With DD-RSH-CAM, we obtain for a Re_Nb center in ferroelectric LiNbO3 (remark: spin-orbit coupling matters here, and is left out; less sure for a partly filled d or f shell) a (+2/+1) double donor level above the valence band of 3.47 eV and a (+2/+1) double donor level below the conduction band of 2.72 eV.

Calculations on the Al_Ga–N_i complex in wurtzite GaN (in its lowest form at each charge) with hybrid DFT (HSE06) (remark: not checked against measurements) yield a (0/−1) acceptor level above the valence band of 2.40 eV, a shift per unit pressure of the (0/-1) defect level measured from the valence band edge, ET − EV of 2 meV/GPa and a pressure coefficient of EC − ε(0/-1) of 36 meV/GPa.

Calculations on isolated rhenium adatom on an unsupported 2H-MoS2 monolayer with dielectric-dependent range-separated hybrid r²SCAN (remark: the same atoms are lower as another defect; such values missed their lab check) yield a (0/−1) acceptor level above the valence band of 2.11 eV, a (0/−1) acceptor level below the conduction band of 0.65 eV and a CTL (0/-1) w.r.t. vacuum of -4.55 eV.

With r²SCAN+rVV10 with HSE06 band edges, we obtain for a Bi_Se center in wurtzite CdSe (space group #186) (remark: spin-orbit coupling matters here, and is left out; a charge may not be stable; this method missed its lab check) a (+3/+1) transition level above the valence band of 0.27 eV and a (+3/+1) transition level below the conduction band of 1.31 eV.

With r²SCAN+rVV10 on r²SCAN geometries, we obtain for Rh interstitial in a-LaAlO3 (mean over cells' lowest sites) (remark: not checked against measurements; a learned potential made the glass) a (+3/+2) triple donor level above the valence band of 0.91 eV, a (+2/+1) double donor level above the valence band of 1.53 eV and a (+1/−1) transition level above the valence band of 2.64 eV.

Calculations on the S_Ge–v_Ge complex in diamond-cubic Ge (space group #227) (in its lowest form at each charge) with DFT (r2SCAN) (remark: the spin is unsure; one charge would lose its carrier to a band) yield a (+1/0) donor level above the valence band of -0.09 eV, a shift per unit pressure of the (+1/0) defect level measured from the valence band edge, ET − EV of -5 meV/GPa and a pressure coefficient of EC − ε(+1/0) of 52 meV/GPa.

With hybrid DFT (HSE06), we obtain for interstitial N in HfSiO4 (space group I41/amd) (remark: a lower state may be missing; the host's gap may be too narrow; this method missed its lab check) a (0/−1) acceptor level above the valence band of 3.13 eV, a (0/−1) acceptor level below the conduction band of 4.12 eV, a (−1/−3) transition level above the valence band of 4.85 eV and a (−1/−3) transition level below the conduction band of 2.40 eV.

With hybrid DFT (HSE06), we obtain for the v_In–v_O complex in c-In2O3 (on the In site with 6 O neighbours at a mean 2.19 Å, net spin 1 μB at charge +2 and 0 μB at charge +1) (remark: one charge is never the lowest (negative U)) a (+2/+1) double donor level above the valence band of 1.61 eV and a (+2/+1) double donor level below the conduction band of 0.99 eV.

Calculations on C on O's site next to Ga on Hf's site in HfZrO4 (space group Pc) (an ordered alloy, in its lowest form at each charge) with hybrid DFT (HSE06) (remark: not checked against measurements) yield a (+1/−3) transition level above the valence band of 3.58 eV, a shift per unit pressure of the (+1/-3) defect level measured from the valence band edge, ET − EV of 10 meV/GPa and a pressure coefficient of EC − ε(+1/-3) of 1 meV/GPa.

With DD-r²SCAN, we obtain for the As_Ga–v_Ga complex in zinc-blende GaAs (space group #216) (net spin 0 μB at charge -1 and 1 μB at charge -2) a (−1/−2) double acceptor level above the valence band of 1.17 eV and a (−1/−2) double acceptor level below the conduction band of 0.18 eV.

Calculations on a v_O center in wurtzite BeO (space group #186) (net spin 0 μB at charge -2 and 1 μB at charge -3) with DFT (r2SCAN) (remark: one charge is never the lowest (negative U); this method missed its lab check) yield a (−2/−3) triple acceptor level above the valence band of 8.04 eV and a (−2/−3) triple acceptor level below the conduction band of 0.52 eV.

Calculations on a vanadium-for-silicon substitution in 3C-SiC (in its lowest form at each charge) with DFT (r2SCAN) (remark: one charge would lose its carrier to a band; not checked against measurements) yield a (0/−1) acceptor level above the valence band of 1.83 eV, a shift per unit pressure of the (0/-1) defect level measured from the valence band edge, ET − EV of 14 meV/GPa and a pressure coefficient of EC − ε(0/-1) of -16 meV/GPa.

With DD-r²SCAN, we obtain for a Co_Al center in sapphire (Al2O3) (net spin 0 μB at charge 0 and 1 μB at charge -1, in a metastable form at charge -1) (remark: a lower electronic state was found) a (0/−1) acceptor level above the valence band of 4.38 eV and a (0/−1) acceptor level below the conduction band of 5.77 eV.

Calculations on the Ba_Hf–F_O complex in baddeleyite-type HfO2 (on the O site with 3 Hf neighbours at a mean 2.08 Å, net spin 1 μB at charge +2 and 0 μB at charge +1) with hybrid DFT (HSE06) (remark: the host itself traps this carrier about as well) yield a (+2/+1) double donor level above the valence band of 0.53 eV and a (+2/+1) double donor level below the conduction band of 5.19 eV.

With r²SCAN+rVV10 with HSE06 band edges, we obtain for a C_S center in stibnite (Sb2S3) (on the 4c site with 3 Sb neighbours at a mean 2.72 Å) a (+2/−2) transition level above the valence band of 0.91 eV and a (+2/−2) transition level below the conduction band of 0.92 eV.

Calculations on a Ge_Cd center in Mg3CdTe4 (space group #215) (an ordered alloy) with DD-RSH-CAM (remark: spin-orbit coupling matters here, and is left out) yield a (+2/+1) double donor level above the valence band of 1.03 eV, a (+2/+1) double donor level below the conduction band of 2.32 eV, a (+1/0) donor level above the valence band of 1.40 eV, a (+1/0) donor level below the conduction band of 1.95 eV, a (0/−1) acceptor level above the valence band of 3.24 eV and a (0/−1) acceptor level below the conduction band of 0.12 eV.

Calculations on the Na_Zn–S_O complex in B4 ZnO (in its lowest form at each charge) with DFT (r2SCAN) (remark: one charge would lose its carrier to a band; not checked against measurements) yield a (+3/+1) transition level above the valence band of -0.18 eV, a shift per unit pressure of the (+3/+1) defect level measured from the valence band edge, ET − EV of -32 meV/GPa and a pressure coefficient of EC − ε(+3/+1) of 42 meV/GPa.

Calculations on W on Al's site in GaAlSb2 (space group P-4m2) (an ordered alloy) with hybrid DFT (HSE06) (remark: spin-orbit coupling matters here, and is left out; less sure for a partly filled d or f shell) yield a (+1/0) donor level above the valence band of 0.61 eV and a (+1/0) donor level below the conduction band of 0.49 eV.

Calculations on a Pt_Ga center in Ga3AlP4 (space group #215) (an ordered alloy) with r²SCAN with HSE06 band edges (remark: spin-orbit coupling matters here, and is left out; less sure for a partly filled d or f shell) yield a (+1/0) donor level above the valence band of 0.60 eV, a (+1/0) donor level below the conduction band of 1.68 eV, a (0/−1) acceptor level above the valence band of 1.17 eV, a (0/−1) acceptor level below the conduction band of 1.12 eV, a (−1/−2) double acceptor level above the valence band of 1.52 eV and a (−1/−2) double acceptor level below the conduction band of 0.76 eV.

Calculations on an interstitial Pt atom in amorphous hydrogenated silicon nitride, a-SiN:H, containing 20 at.% H (mean over cells' lowest sites) with r²SCAN+rVV10 on r²SCAN geometries (remark: not checked against measurements; the glass is a bond-switching model; charge or spin leaves the guest in some cells) yield a (+2/0) transition level above the valence band of 0.46 eV and a (0/−1) acceptor level above the valence band of 3.05 eV.

Calculations on a Mn_i center in α-AlF3 with hybrid DFT (HSE06) (remark: a lower state may be missing; less sure for a partly filled d or f shell; the carriers may be the host's own; a charge may not be stable; the host's gap may be too narrow; the guest may have taken a host atom's site; this method missed its lab check) yield a (+3/+2) triple donor level above the valence band of 0.64 eV and a (+3/+2) triple donor level below the conduction band of 9.91 eV.

Calculations on a Mo_i center in zinc-blende ZnS with G0W0@r²SCAN + r²SCAN relaxation energies (remark: a lower state may be missing; less sure for a partly filled d or f shell; the host's gap may be too narrow; not converged with the cell's size; not checked against measurements) yield a (+1/0) donor level above the valence band of 2.83 eV.

With HISS, we obtain for the v_C–v_C complex in C (space group #227) (net spin 1 μB at charge +1 and 2 μB at charge 0) (remark: the spin is unsure; this method missed its lab check) a (+1/0) donor level above the valence band of 0.88 eV and a (+1/0) donor level below the conduction band of 5.14 eV.

With DFT (r2SCAN), we obtain for a v_B center in h-BN (net spin 1 μB at charge 0 and 2 μB at charge -1) (remark: may be a broken-symmetry spin state; this method missed its lab check) a (0/−1) acceptor level above the valence band of 1.05 eV and a (0/−1) acceptor level below the conduction band of 3.74 eV.

With G0W0@r²SCAN + r²SCAN relaxation energies, we obtain for a Bi atom occupying an Al lattice site in monoclinic Al₇BN₈ (space group No. 8) (chemically ordered alloy, 4b site, 4 N neighbors, mean bond length 1.88 Å) (remark: spin-orbit coupling matters here, and is left out; the carriers may be the host's own; a charge may not be stable; the host's gap may be too narrow; not converged with the cell's size; not checked against measurements) a (−1/−2) double acceptor level above the valence band of 4.96 eV.

Calculations on a Br_Sb center in zinc-blende InSb with r²SCAN+rVV10 with HSE06 band edges + a hydrogenic model with r²SCAN's band mass (remark: an unsure finite-size correction; spin-orbit coupling matters here, and is left out; this method missed its lab check) yield a (+2/+1) double donor level above the valence band of 0.35 eV, a (+2/+1) double donor level below the conduction band of 0.01 eV, a (+1/0) donor level above the valence band of 0.36 eV and a (+1/0) donor level below the conduction band of 0.00 eV.

Calculations on a Ge_Zn center in Zn4SeS3 (space group #215) (an ordered alloy) with r²SCAN with HSE06 band edges (remark: a charge may not be stable; the host's gap may be too narrow) yield a (+2/+1) double donor level above the valence band of 1.30 eV, a (+2/+1) double donor level below the conduction band of 1.73 eV, a (+1/0) donor level above the valence band of 1.43 eV and a (+1/0) donor level below the conduction band of 1.61 eV.

With PBEsol on r²SCAN geometries, we obtain for an extra Co atom in amorphous Y2O3 (mean over cells' lowest sites) (remark: not checked against measurements; a learned potential made the glass; charge or spin leaves the guest in some cells; an electronic state is unsure) a (0/−1) acceptor level above the valence band of 3.59 eV.

Calculations on an Al_As center in zinc-blende AlAs (space group #216) (net spin 0 μB at charge +4 and 1 μB at charge +3) with hybrid DFT (HSE06) (remark: one charge is never the lowest (negative U)) yield a (+4/+3) transition level above the valence band of 0.19 eV and a (+4/+3) transition level below the conduction band of 1.90 eV.

Calculations on an interstitial Ag in porous organosilicate glass (SiCOH) (methyl:Si ratio 2:3) (mean over cells' lowest sites) with DD-PBE0 on r²SCAN geometries (remark: not checked against measurements; the glass is a bond-switching model; this method may prefer other sites) yield a (+2/+1) double donor level above the valence band of 1.32 eV.

With hybrid DFT (HSE06), we obtain for a Ta_Ga center in cubic GaP (in its lowest form at each charge) (remark: not checked against measurements) a (+1/0) donor level above the valence band of 0.81 eV, a shift per unit pressure of the (+1/0) defect level measured from the valence band edge, ET − EV of -8 meV/GPa and a pressure coefficient of EC − ε(+1/0) of -12 meV/GPa.

Calculations on a vacancy of Ge in rutile GeO2 (space group P42/mnm) (net spin 2 μB at charge 0 and 1 μB at charge -1) with HISS (remark: the same atoms are lower as another defect; this method missed its lab check) yield a (0/−1) acceptor level above the valence band of 2.28 eV and a (0/−1) acceptor level below the conduction band of 2.75 eV.